Computed values

Im-3m Na(100) deposited on Pm-3m VIr<sub>3</sub>(100) was studied in r2SCAN+rVV10, where its W<sub>sep</sub> equals 1.91 J/m2, its shortest interatomic distance across the interface equals 2.86 Å and its work function difference (Na minus VIr<sub>3</sub>) equals -2.49 eV.